DFT results

| crystal | space group | system | theory | remark | result |
|---|---|---|---|---|---|
| monoclinic HfO2 | P21/c, no. 14 | Nb–vacancy complex (Nb(Hf)–V(O)), O site with Hf coordination number 3 and average bond distance 2.08 Å, supercell moment 1 μB for charge +2, 0 μB for charge +1 | HISS + one-dimensional multiphonon theory with HSE06 coupling | a lower electronic state was found; from an extrapolated curve; other routes probably dominate; depends on where the coupling is taken; such values missed their lab check badly, and real capture can be far faster | direct non-radiative multiphonon capture cross-section for electrons at room temperature, defect initially in charge state +2 2.1e-16 cm² |
| 4H-SiC | - | Mn replacing Si (Mn(Si)), h configuration on the Si sublattice, M(q = +1) = 2 μ_B, M(q = 0) = 3 μ_B | r2SCAN + one-dimensional multiphonon theory with HSE06 coupling | from an extrapolated curve; other routes probably dominate; such values missed their lab check badly, and real capture can be far faster | direct non-radiative multiphonon capture cross-section for electrons at room temperature, defect initially in charge state +1 8.2e-20 cm² |